DFT results

PBEsol gives RuSb (Pnma) a ratio of the resistivity along the least conductive direction to that along the most conductive of 3.45, a phonon contribution to the resistivity at room temperature along the best-conducting axis of 33.53 μΩ cm, a square-wire resistivity ρ (w = 8 nm, T = 300 K) of 39.8 μΩ cm, an electron mean free time in the Drude model at room temperature of 6.3 fs, a plasma frequency (PBEsol) of 3.66 eV and an electron-phonon resistivity at 77 K in the Ziman approximation of 10.94 μΩ cm.